Simulation summary

r2SCAN run on BeLiMgScSe5Zn in #6 finished: magnetization M = 0.0 μ_B/atom
r2SCAN run on Ge7HfO16 in #3 finished: magnetization M = 0.0 μ_B/atom
r2SCAN run on In3O20Rb2Re5 in #5 finished: magnetization M = 0.0 μ_B/atom
r2SCAN+U run on Cu3Mg16O19 in #1 (remark: the magnetic order is undecided) finished: magnetization M = 0.1 μ_B/atom
r2SCAN run on Ga3LaNi in #107 finished: magnetization M = 0.0 μ_B/atom
HSE06 run on Al5Ga2In5S17Te in #1 finished: magnetization M = 0.0 μ_B/atom
HSE06+D3 run on Rb2SeS4 in C2 finished: magnetization M = 0.0 μ_B/atom
r2SCAN run on Ni4O3 in P2/m finished: magnetization M = 0.0 μ_B/atom
r2SCAN run on Zn3(IO6)(IO3) in R3 finished: magnetization M = 0.0 μ_B/atom
r2SCAN run on BiLa2O2 in #64 finished: magnetization M = 0.0 μ_B/atom
r2SCAN run on FeGdMg11O36Si11 in #6 (remark: the magnetic order is undecided) finished: magnetization M = 0.0 μ_B/atom
r2SCAN+rVV10 run on AgKLiS4Sb in #113 finished: magnetization M = 0.0 μ_B/atom